compound	system	method	remark	O 1s XPS binding energy shift (initial-state approximation) referenced to the mean of all O sites in the defect-free film [eV]	O 1s binding energy shift in the initial-state approximation, relative to the same atom without the defect [eV]
amorphous InGaZnO4	O atom (bonded to 2 In and 1 Zn; 3.61 Å from the defect) at an O vacancy holding one H (charge -1; as H on metal; the missing O was bonded to 3 In and 1 Ga; nearest metals In at 2.1 Å, In at 2.3 Å, Ga at 2.4 Å, In at 2.6 Å and Ga at 3.7 Å)	DFT-r2SCAN	not checked against measurements; a learned potential made the glass; metals trap two of the electrons, and in HSE06 such forms are almost never as stable as charge +1; without the cell's charged background, about 0.2 eV higher per unit of positive charge; with the core hole its sign may differ	-0.42	-0.01